Computed values

crystal	case	method	remark	Zr 3d5/2 core ionization energy (relative to the vacuum level of the surface with no adsorbate, calibrated using one experimental peak) [eV]
hydroxyl-covered monoclinic ZrO2(-111) with a bridging OH density of 4.5 × 10¹⁴ cm⁻²	surface Zr atom (bonded to 6 O, and to O of the adsorbate; 1.6 Å below the adsorbate-free surface's top heavy atom) beside adsorbed atomic O, adsorbed at an areal density of 0.75/nm²	r2SCAN ΔSCF on r2SCAN+rVV10 geometries	its lab check passed, but had no case like this; its calibration, in a metal, may not carry over; a bond of the surface opens; less sure for a transition metal in a compound	186.04